{"compound": "rutile-type silica", "method": "r2SCAN0", "net magnetic moment [μB/atom]": 0.00}
{"compound": "LaSI (lanthanum sulfide iodide)", "space_group": "R-3m", "method": "r2SCAN+rVV10", "net magnetic moment [μB/atom]": 0.00}
{"compound": "MnWO4", "space_group": "C2", "method": "r2SCAN+U", "net magnetic moment [μB/atom]": 0.00}
{"compound": "BaBiHgK", "space_group": "F-43m", "method": "PBE", "net magnetic moment [μB/atom]": 0.00}
{"compound": "Ni5Sc", "space_group": "P6/mmm", "method": "r2SCAN", "net magnetic moment [μB/atom]": 0.32}
{"compound": "BaAc2Ge2O8", "space_group": "R-3m", "method": "r2SCAN", "net magnetic moment [μB/atom]": 0.00}
{"compound": "RhAcN", "space_group": "P4/mmm", "method": "r2SCAN", "net magnetic moment [μB/atom]": 0.00}
{"compound": "BaAuAs", "space_group": "P63/mmc", "method": "HSE06", "net magnetic moment [μB/atom]": 0.00}